Computed values

[transition-state theory on optB88-vdW//r2SCAN+rVV10 (no better than guessing on published processes)] bare Cu(111) vs. a-Al2O3 (7.2 OH/nm²), initial uptake of isopropoxodimethylaluminium after the inhibitor acetic acid (100 Pa; a layer with a one-molecule gap in each cell wherever it stays), 10 Pa precursor partial pressure (remark: r2SCAN+rVV10 missed its lab check on sticking probabilities; first steps on ideal surfaces, not a film's selectivity; one patch of a glass that a learned potential made; the slab has a lower form; this approach missed its lab check on selectivity; uptake on Al2O3 may be too low; uptake on Cu(111) may be too low): log10 of the uptake rate on Cu(111) over that on Al2O3 (250 °C) = 6.3, log10 of the uptake rate on Cu(111) over that on Al2O3 (350 °C) = 4.8